Hf<sub>2</sub>Ru<sub>6</sub>C (space group Fm-3m), N<sub>C</sub> center, 1-in-4 replacement; LDA; DOS near E<sub>F</sub> (about ±0.4 eV): 1.006 states/eV per atom
LaPt<sub>5</sub>Sb (space group P-1); BEEF-vdW; DOS near E<sub>F</sub> (about ±0.4 eV): 0.543 states/eV per atom
CaRuZn (space group C2/m), Sr<sub>Ca</sub> center, 1-in-12 replacement; r²SCAN+SOC; DOS near E<sub>F</sub> (about ±0.4 eV): 0.581 states/eV per atom
Ca<sub>2</sub>CuN<sub>2</sub> (space group I4/mmm), neutral Cu<sub>i</sub> center, 25-atom supercell; r2SCAN; DOS near E<sub>F</sub> (about ±0.4 eV): 0.549 states/eV per atom